Simulation summary

monoclinic Cl6KMgMn (space group C2/c), calculated at 300 K / r2SCAN+U+rVV10 / frequency ω at which the normalized cumulative κ_L of 100 nm grains reaches 50% 39 1/cm / frequency ω at which the normalized cumulative κ_L of 100 nm grains reaches 90% 137 1/cm
L12 TiPd3 (space group Pm-3m), at 300 K / DFT-r2SCAN / frequency ω at which the normalized cumulative κ_L of 100 nm grains reaches 50% 109 1/cm / frequency ω at which the normalized cumulative κ_L of 100 nm grains reaches 90% 175 1/cm
Rb2Si4O9 (space group P63/m), at 600 K / DFT-r2SCAN / frequency ω at which the normalized cumulative κ_L of 100 nm grains reaches 50% 137 1/cm / frequency ω at which the normalized cumulative κ_L of 100 nm grains reaches 90% 488 1/cm
cubic ordered Mg0.25Zn0.75S (space group P-43m), calculated at 600 K / DFT-r2SCAN / frequency ω at which the normalized cumulative κ_L of 100 nm grains reaches 50% 60 1/cm / frequency ω at which the normalized cumulative κ_L of 100 nm grains reaches 90% 126 1/cm
rhombohedral In2Mg3Se6 (space group R3), calculated at 300 K / r2SCAN+rVV10 / frequency ω at which the normalized cumulative κ_L of 100 nm grains reaches 50% 37 1/cm / frequency ω at which the normalized cumulative κ_L of 100 nm grains reaches 90% 99 1/cm
tetragonal Cu4HfTe4 (space group I-42m), calculated at 300 K / r2SCAN+rVV10 / frequency ω at which the normalized cumulative κ_L of 100 nm grains reaches 50% 40 1/cm / frequency ω at which the normalized cumulative κ_L of 100 nm grains reaches 90% 71 1/cm
CaSiTeO6 (space group P312), at 300 K / DFT-r2SCAN / frequency ω at which the normalized cumulative κ_L of 100 nm grains reaches 50% 113 1/cm / frequency ω at which the normalized cumulative κ_L of 100 nm grains reaches 90% 245 1/cm
SbBO4 (space group I41/amd), at 600 K / DFT-r2SCAN / frequency ω at which the normalized cumulative κ_L of 100 nm grains reaches 50% 128 1/cm / frequency ω at which the normalized cumulative κ_L of 100 nm grains reaches 90% 401 1/cm
GaCrSe3 (space group Cmc21), at 600 K / r2SCAN+rVV10 / frequency ω at which the normalized cumulative κ_L of 100 nm grains reaches 50% 63 1/cm / frequency ω at which the normalized cumulative κ_L of 100 nm grains reaches 90% 111 1/cm
orthorhombic Pt3S8Ta2 (space group Pbam), calculated at 600 K / DFT-r2SCAN / frequency ω at which the normalized cumulative κ_L of 100 nm grains reaches 50% 68 1/cm / frequency ω at which the normalized cumulative κ_L of 100 nm grains reaches 90% 144 1/cm
monoclinic CrO7P2Tl (space group P21/c), calculated at 600 K / r2SCAN+U / frequency ω at which the normalized cumulative κ_L of 100 nm grains reaches 50% 124 1/cm / frequency ω at which the normalized cumulative κ_L of 100 nm grains reaches 90% 479 1/cm
tetragonal lithium zinc thiophosphate (space group I-4), calculated at 300 K / DFT-r2SCAN / frequency ω at which the normalized cumulative κ_L of 100 nm grains reaches 50% 54 1/cm / frequency ω at which the normalized cumulative κ_L of 100 nm grains reaches 90% 85 1/cm
orthorhombic nickel hydrogencyanamide (space group Pnnm), calculated at 300 K / DFT-r2SCAN / frequency ω at which the normalized cumulative κ_L of 100 nm grains reaches 50% 89 1/cm / frequency ω at which the normalized cumulative κ_L of 100 nm grains reaches 90% 200 1/cm
cubic CuFe5O8 (space group F-43m), calculated at 300 K / r2SCAN+U / frequency ω at which the normalized cumulative κ_L of 100 nm grains reaches 50% 79 1/cm / frequency ω at which the normalized cumulative κ_L of 100 nm grains reaches 90% 261 1/cm
monoclinic Au3BiO6 (space group C2/m), calculated at 600 K / DFT-r2SCAN / frequency ω at which the normalized cumulative κ_L of 100 nm grains reaches 50% 61 1/cm / frequency ω at which the normalized cumulative κ_L of 100 nm grains reaches 90% 407 1/cm
tetragonal Bi2MgNi2Ti (space group I-42d), calculated at 300 K / DFT-r2SCAN / frequency ω at which the normalized cumulative κ_L of 100 nm grains reaches 50% 62 1/cm / frequency ω at which the normalized cumulative κ_L of 100 nm grains reaches 90% 98 1/cm
tetragonal As4Cd2GeSi (space group I-4), calculated at 300 K / r2SCAN+rVV10 / frequency ω at which the normalized cumulative κ_L of 100 nm grains reaches 50% 51 1/cm / frequency ω at which the normalized cumulative κ_L of 100 nm grains reaches 90% 123 1/cm
monoclinic Mg2MnN2 (space group C2/m), calculated at 600 K / DFT-r2SCAN / frequency ω at which the normalized cumulative κ_L of 100 nm grains reaches 50% 114 1/cm / frequency ω at which the normalized cumulative κ_L of 100 nm grains reaches 90% 330 1/cm
wurtzite-derived Mg2N3Sb, calculated at 300 K / DFT-r2SCAN / frequency ω at which the normalized cumulative κ_L of 100 nm grains reaches 50% 114 1/cm / frequency ω at which the normalized cumulative κ_L of 100 nm grains reaches 90% 278 1/cm
monoclinic strontium metatantalate (space group C2/m), calculated at 600 K / DFT-r2SCAN / frequency ω at which the normalized cumulative κ_L of 100 nm grains reaches 50% 76 1/cm / frequency ω at which the normalized cumulative κ_L of 100 nm grains reaches 90% 464 1/cm
o-holmium manganite, calculated at 300 K / r2SCAN+U / frequency ω at which the normalized cumulative κ_L of 100 nm grains reaches 50% 80 1/cm / frequency ω at which the normalized cumulative κ_L of 100 nm grains reaches 90% 410 1/cm
rhombohedral Ca3O6Se (space group R-3), calculated at 600 K / DFT-r2SCAN / frequency ω at which the normalized cumulative κ_L of 100 nm grains reaches 50% 83 1/cm / frequency ω at which the normalized cumulative κ_L of 100 nm grains reaches 90% 182 1/cm
rhombohedral BaO8Se2Zn (space group R-3), calculated at 600 K / DFT-r2SCAN / frequency ω at which the normalized cumulative κ_L of 100 nm grains reaches 50% 57 1/cm / frequency ω at which the normalized cumulative κ_L of 100 nm grains reaches 90% 171 1/cm
monoclinic CrPSe4 (space group C2/m), calculated at 300 K / r2SCAN+rVV10 / frequency ω at which the normalized cumulative κ_L of 100 nm grains reaches 50% 43 1/cm / frequency ω at which the normalized cumulative κ_L of 100 nm grains reaches 90% 118 1/cm